When the (100) surface of NiCu (C2/m, No. 12) (12.1 Å film) is calculated with GGA-PBEsol, the surface formation energy is 2.0 J m⁻².

When the (100) surface of B11 TiAg (P4/nmm) (7.2 Å film) is calculated with RPBE (remark: doubtful: it includes the strain energy of another functional's geometry), the surface formation energy is 1.5 J m⁻².